| Formula | Case | Theory | Remark | Result |
|---|---|---|---|---|
| fluorine-passivated Si(100)-2×1 surface with one fluorine atom on each dimer atom | etch step (*Si)2(*SiF)SiF + H2O(g) + H2O(g) → (*Si)2(*SiF)Si(OH) + HF(g) + H2O(g) (H2O replacing F, with a second H2O as the proton's relay), simulation cell of 1.18 nm² | HSE06-D3(BJ)//r2SCAN+rVV10 | its k-points omit Γ, so the gap may be too wide | calculated initial thin-slab band gap including surface states 1.88 eV; energy of the highest occupied state of the initial slab, referenced to vacuum -7.12 eV; slab LUMO energy vs. vacuum before the reaction step -5.24 eV; calculated thin-slab band gap including surface states after the reaction step and removal of any gaseous product 1.88 eV; highest occupied orbital energy ε_HOMO of the slab relative to E_vac (post-step, any volatile product removed) -6.76 eV; lowest unoccupied energy level of the slab relative to vacuum after the reaction step and removal of any gaseous product -4.88 eV |
| amorphous SiO2 surface bearing 4.1 Si-CH3 groups per square nanometer | etch step (*O)2Si(CH3)2 + HF(g) → (*O)SiF(CH3)2 + *OH (HF breaking the Si-O back bond), at the silicon atom that originally has 1.64 and 1.65 Å Si-O bonds and 1.84 and 1.85 Å Si-C bonds, losing the 1.65 Å bond, 1.45 nm² per cell | HSE06-D3(BJ)//r2SCAN+rVV10 | one patch of a glass that a learned potential made; one site of one small amorphous model | calculated initial thin-slab band gap including surface states 6.96 eV; energy of the highest occupied state of the initial slab, referenced to vacuum -7.94 eV; slab LUMO energy vs. vacuum before the reaction step -0.98 eV; calculated HOMO–LUMO gap of the thin slab at the transition state, including surface states 6.75 eV |
| β-Si3N4(0001) (NH2: 6.0 nm⁻², NH: 6.0 nm⁻²) | etch step (*N)2(*NH)SiF + H2O(g) → (*N)2SiF(OH)···*NH2 (H2O adding across the Si-N back bond (to *NH); biaxially strained by +2%), simulation cell of 1.56 nm² | HSE06-D3(BJ)//r2SCAN+rVV10 | - | calculated initial thin-slab band gap including surface states 4.37 eV; energy of the highest occupied state of the initial slab, referenced to vacuum -5.10 eV; slab LUMO energy vs. vacuum before the reaction step -0.74 eV; calculated HOMO–LUMO gap of the thin slab at the transition state, including surface states 4.41 eV; calculated thin-slab energy gap with the products still on the surface, taking surface states into account 4.27 eV |
| Ge(110), with one H on each top Ge atom | etch step (*Ge)(*GeH)2GeH + HF(g) + H2O(g) → (*Ge)(*GeH)2GeF + H2(g) + H2O(g) (HF replacing H, with H2O as the proton's relay), 1.36 nm² cell | HSE06-D3(BJ)//r2SCAN+rVV10 | its k-points omit Γ, so the gap may be too wide | calculated initial thin-slab band gap including surface states 2.47 eV; energy of the highest occupied state of the initial slab, referenced to vacuum -5.13 eV; slab LUMO energy vs. vacuum before the reaction step -2.66 eV; calculated HOMO–LUMO gap of the thin slab at the transition state, including surface states 2.31 eV; calculated thin-slab band gap including surface states after the reaction step and removal of any gaseous product 2.47 eV; highest occupied orbital energy ε_HOMO of the slab relative to E_vac (post-step, any volatile product removed) -5.36 eV |
| (2×1)-reconstructed Si(001) slab with the remaining surface sites capped by Cl atoms | reaction CH3* + H* → CH4(g) (recombinative desorption) at the two atoms of one dimer (Si-CH3 and Ge-H), in-plane supercell area of 2.36 nm² | HSE06-D3(BJ)//r2SCAN+rVV10 | its k-points omit Γ, so the gap may be too wide; the surface rearranged as it relaxed | calculated band gap of the thin slab before the reaction step (surface states included) 2.29 eV; energy of the slab's highest occupied state with respect to vacuum prior to reaction -6.54 eV; energy of the slab's lowest unoccupied state relative to the vacuum level before reaction -4.25 eV |